DFT results

[GGA-PBE] ordered PtSe1.5Te0.5, neutral missing Te atom (V_Te) in a sheet, 24-atom supercell, referenced to the pure elements (remark: doubtful: it includes the strain energy of another functional's geometry): defect formation energy = 1.45 eV
[LDA] In3PAs2 (No. 5): lowest zone-centre optic mode frequency (negative when imaginary) = 53.51 1/cm
[r²SCAN] full-Heusler Co2CrSi(110) surface, 8.0 Å thick layer (remark: doubtful): E_vac − EF = 4.53 eV
[PET-OMat-S (machine-learned potential)] Mg3Cd2Be2ZnS8 (No. 3): incompressibility = 63 GPa
[WC] La3Y (No. 194), substitutional Sr on the Y site (Sr_Y), 1/6 substitution (remark: doubtful: it includes the strain energy of another functional's geometry): substitutional energy = 0.35 eV
[LDA] SrAg2Sn2 (No. 139): D(E) averaged from about 0.4 eV below to about 0.4 eV above EF = 0.333 states/eV per atom
[GGA-PBEsol] ordered In0.5Ga0.5Sb(100) surface (No. 31), 4.5 Å thick layer: ionisation energy = 4.86 eV
[GW (G0W0 from PBE)] InAlS3 (R3c): theoretical band gap = 2.56 eV
[MACE-MPA-0 (machine-learned potential)] ordered Mg0.5Cd0.5Se (No. 122), neutral Cd on the Mg site (Cd_Mg), 32-atom supercell, referenced to the pure elements: defect formation energy = 1.27 eV
[PBE+D3(BJ)] TiPtSe2Te2 (No. 156), substitutional Bi on the Te site (Bi_Te) (site 2 of 4), doped with 8.33% bismuth: cell parameter a = 3.778 Å, mean distance between the dopant and its 3 nearest neighbours = 2.737 Å, ΔV/V (per-atom volumes) = 0.171 %
[PBE+D3] ordered Cs0.5Rb0.5O(100) surface (No. 44), 10.5 Å thick layer (remark: doubtful: it includes the strain energy of another functional's geometry): surface energy γ = 0.52 J m⁻²
[MACE-MPA-0 (machine-learned potential)] rock-salt scandium monosulfide, neutral missing S atom (V_S), 32-atom cell, S-rich growth conditions: defect formation energy = 3.80 eV